DFT results

Lu2CoTcO6 (P21/m); r²SCAN; calculated energy band gap: 1.08 eV
BaCd(CO3)2 (No. 11); r²SCAN; magnetic moment: 0.00 μB per atom
LiNiO2 (P21/c); r2SCAN+U; maximum local magnetic moment: 0.97 μ_B; saturation magnetization: 0.00 T
CoUO4 (cobalt uranium oxide) (No. 74); r2SCAN+U; magnetic moment: 0.00 μB per atom
Mg4Mn5(AsO4)6 (No. 5); r2SCAN+U; ΔE_f: -2.02 eV atom⁻¹
sodium barium orthovanadate (No. 156); r²SCAN; calculated energy band gap: 4.10 eV
WReRuGa (F-43m); PBE; calculated density: 15.16 g/cm3; energy relative to the most stable decomposition products: 124 meV atom⁻¹; atomisation energy per atom: 6.45 eV atom⁻¹; Fermi-level density of states: 0.20 per eV per atom
Co-Ni compound Co5Ni3 (No. 123); r²SCAN; calculated density: 9.17 g/cm3; energy relative to the most stable decomposition products: 15 meV atom⁻¹; atomisation energy per atom: 4.70 eV atom⁻¹; Fermi-level density of states: 0.83 per eV per atom
Na3CeBiO5 (C2/m); r²SCAN; volume: 14.6 Å3/atom
Gd-Ni-Sn compound GdNiSn (No. 62); r²SCAN; bulk modulus K: 93 GPa
MnSbO2(OH) (No. 9); a study of an altermagnet's splitting in HSE06 (with r2SCAN+U's k-mesh correction) (remark: from a coarse k-mesh); mean altermagnetic spin-splitting energy calculated with the HSE06 hybrid functional: 0.043 eV
potassium tetraiodopalladate (No. 123); PBEsol; magnetic moment: 0.00 μB per atom